| Compound | Space group | Case | Theory | Result | experiment |
|---|---|---|---|---|---|
| GdSbO$_{4}$ | P2/c, monoclinic | - | HSE06 | volume 13 Å³ per atom | - |
| intermetallic ScZrRhCu | F-43m, cubic | biaxially strained by +1.5% in the (001) plane | vdW-DF3-opt2 | density of states within about 0.2 eV of the Fermi level 0.765 states/eV per atom; mean Fermi velocity 3.820 10⁵ m/s; energy relative to the unstrained cell 2.963 meV/atom; mean in-plane stress, positive in tension 2.042 GPa | - |
| tetragonal scheelite BiVO4 | I41/a | +1.5% biaxial strain in the (110) plane | r2SCAN | lattice constant c 11.80 Å; density 6.934 g/cm³; mean distance to the nearest neighbour 1.833 Å; shortest distance from V to its first shell of neighbours 1.709 Å; longest distance from V to its first shell of neighbours 1.742 Å; strain normal to the (110) plane -1.179 % | unstrained BiVO4 (pucherite, Pbcn): density 6.69 g/cm³; unstrained BiVO4 (tetragonal scheelite type, I41/a): a = 5.147, c = 11.722 Å |
| HgBe$_{4}$SSe$_{4}$ | R3m, rhombohedral | - | PBEsol | formation energy -0.6 eV per atom | - |